Simulation summary

| crystal | space group | method | E_f [eV per atom] |
|---|---|---|---|
| Zn2SnSiN4 | No. 31 | r²SCAN | -0.51 |
| Rb3YF6 | No. 225 | r2SCAN+rVV10 | -3.53 |
| Pd13Te2 | C2/m | r²SCAN | -0.15 |
| Li2Mg2Si5O13 | P-1 | r²SCAN | -2.94 |
| hydrogen bromide phase III | No. 36 | optB86b-vdW | -0.20 |
| KTi(HPO4)(PO4) | No. 7 | r2SCAN+U | -2.53 |
| LiMo2O4 | Imma | r2SCAN+U | -2.02 |
| double perovskite La2MgSnO6 | - | HSE | -2.89 |